Simulation summary

MgNi2Ga2 (space group P4/mbm, #127) | DFT-r2SCAN | minimum Ni–Ga interatomic distance: 2.45 Å | minimum Mg–Ni interatomic distance: 2.64 Å